Computed values

## K2VBr6 (C2/m), (0 0 1) facet, 5.9 Å thin film
DFT (r2SCAN) results
total magnetic moment per atom: 0.11 μ_B/atom

## Ru2Cu3Al10 (P-1)
DFT (r2SCAN) results
lattice parameter a: 4.073 Å
b: 6.970 Å
length of lattice vector c: 9.130 Å

## Rh2Pt (I4/mmm), (100) surface, 4.1 Å film
DFT (PBEsol) results
vacuum work function: 4.84 eV

## Rb3TlTa2S2Br10 (Pmm2)
PET-MAD-S 1.6 (machine-learned potential) results
remark: doubtful: the cell and its end members may not have kept one structure
enthalpy of mixing ΔH_mix from the I4mm end members Tl2TaSBr5 and Rb2TaSBr5: -2.103 meV per atom

## SiGeO4 (C2)
DFT (r2SCAN) results
calculated band gap: 4.95 eV

## Nb5WC3 (P3m1), Zr substituting for W, 1 in 4
DFT (r2SCAN) results
lattice parameter a: 3.128 Å
length of lattice vector c: 14.86 Å
doped-site bond distance d_avg, averaged over the 3 nearest neighbours: 2.258 Å
lattice volume change on a per-atom basis: 1.216 %

## La3Ir4P4 (Immm), Pt atom occupying an Ir lattice site (Pt_{Ir}) (4-fold site), 1/12 substitution
hybrid DFT (HSE06) results
substitution energy E_sub: 0.26 eV

## La2PbGe2 (P4/mbm)
PET-MAD-S 1.6 (machine-learned potential) results
incompressibility: 55 GPa

## AuCu4 (I4/mmm), (1 1 0) facet, 5.8 Å thin film
OFR2 results
density of states within about 0.2 eV of the Fermi energy: 0.343 states/eV per atom

## Cr2Ir9Ni (P4/mmm), neutral Ni-on-Cr antisite defect (Ni_{Cr}), 48-atom host supercell, chemical potentials taken from the elemental phases
DFT (r2SCAN) results
remark: doubtful
defect formation enthalpy ΔHf: 1.28 eV

## Pt3In2 (P6_3/mmc), Mg atom occupying an In lattice site (Mg_{In}) (site 1 of 3), 1/16 substitution
PET-MAD-S 1.6 (machine-learned potential) results
substitution energy E_sub: -0.46 eV

## HgB2C8N8 (P-3m1)
r2SCAN+D3(BJ)+SOC results
formation energy: 0.33 eV/atom

## BeZn2SeTe2 (P3m1)
hybrid DFT (HSE06) results
formation energy: -0.65 eV/atom

## Ba3FeSn2O9 (P-3m1), neutral interstitial O (O_{i}), supercell size: 30 atoms
HSE03 results
total spin moment ms of the cell: 8 Bohr magnetons

## Bi3InS6 (P21/m), (010) surface, 4.0 Å film
DFT (r2SCAN) results
conduction band minimum below the vacuum level: 4.04 eV

## MgCdPt4Ga2 (Cmmm)
r2SCAN+rVV10 results
V/N: 15.3 Å3/atom

## TiNi4Au (F-43m), neutral H interstitial, 24-atom cell, from the pure elements
DFT (r2SCAN) results
defect formation enthalpy ΔHf: 0.34 eV

## Ca3LaNi8 (R3m)
TM results
density of states within about 0.4 eV of the Fermi energy: 0.803 states/eV per atom

## Rb3IrO4 (I4/mmm)
r2SCAN+D3(BJ)-ATM results
remark: doubtful: it includes the strain energy of another functional's geometry
formation energy: -1.40 eV/atom

## RbMgCrBr6 (P312), (11-20) facet, 6.6 Å thin film
DFT (PBEsol) results
max. atomic spin moment ms: 2.768 Bohr magnetons

## NbPd3Zn2 (P4/mmm), (110) surface, 8.0 Å film
DFT (r2SCAN) results
density of states within about 0.2 eV of the Fermi energy: 0.537 states/eV per atom

## La5Ga2 (Ibam), (1 0 0) facet, 7.9 Å thin film
hybrid DFT (HSE06) results
calculated band gap: 0.00 eV

## SrH2S2 (P-3m1), isolated sheet, 2-layer stack
BEEF-vdW results
conduction band minimum below the vacuum level: 1.90 eV

## Cu2Ru10Ir15Co9 (P31m), dopants close together
DFT (PBEsol) results
density of states within about 0.4 eV of the Fermi energy: 1.090 states/eV per atom
spin polarization P close to the Fermi level: -2.64 %
total spin moment ms of the cell: 14.32 Bohr magnetons
max. atomic spin moment ms: 1.488 Bohr magnetons
pair association energy (negative favors association): 0.036 eV